Within HSE06, Sn3Ge5S2Se4Te2 (space group I4mm) (remark: doubtful: it includes the strain energy of another functional's geometry) is found to have a Sn4SSe2Te–Ge4SSe2Te mixing energy (P4mm endmembers as reference) of -12.88 meV per atom.
Within PET-OMat-S (machine-learned potential), tetragonal ordered Sn0.125Ge0.875S0.25Se0.5Te0.25 (space group No. 107) (remark: doubtful: the cell and its end members may not have kept one structure) is found to have a Sn4SSe2Te–Ge4SSe2Te mixing energy (P4mm endmembers as reference) of -3.811 meV per atom.